Calculated properties

1. Zn2MgWO6 (space group I4/m, tetragonal): LDA+U atomic volume 10.4 Å3/atom
2. WReS2Te2 (space group P-6m2, hexagonal): DFT (PBEsol) (remark: doubtful: it includes the strain energy of another functional's geometry) formation energy -0.15 eV/atom
3. K2As4S7 (space group C2/c, monoclinic), at the lattice parameters of K2Sb4S7: r2SCAN meta-GGA calculated bandgap 1.83 eV
4. TiCu (space group R-3m, rhombohedral): DFT (PBE) mean density of states in a window of roughly ±0.2 eV centred on EF 1.213 states/eV per atom, ⟨vF⟩ 3.230 10⁵ m/s